formula & space group & system & method & remark & calculated band gap [eV] \\
\hline
Nb5WCo4 & P4/mmm & +1.5% uniaxial strain along [001] & HSE & - & 0.00 \\
Sc$_{2}$SiSe & R-3m, No. 166 & - & HSE & - & 0.00 \\
Bi2RuAlO6 & R-3 & +1.5% biaxial strain in the (0001) plane & GGA-PBEsol & - & 0.00 \\
Cu$_{3}$P$_{2}$O$_{8}$ & P-1, No. 2 & - & LDA & not the ground state & 0.00 \\